Simulation summary

Sr2NiH6 (Cmce) | HSE06 hybrid DFT | calculated smallest direct gap: 2.34 eV | calculated Eg^SOC: 2.29 eV
Rb3PuO4(OH)2·H2O (P21/c) | HSE06 hybrid DFT | calculated smallest direct gap: 3.86 eV
Cs2Cu2ThSe4 (C2/m) | HSE06 hybrid DFT | calculated smallest direct gap: 1.61 eV | calculated Eg^SOC: 1.59 eV | calculated minimum vertical band gap in the presence of SOC: 1.59 eV
ordered Rb0.5Li0.5AcO2 (Cmcm) | HSE06 hybrid DFT | calculated smallest direct gap: 4.48 eV | calculated Eg^SOC: 4.09 eV | calculated minimum vertical band gap in the presence of SOC: 4.38 eV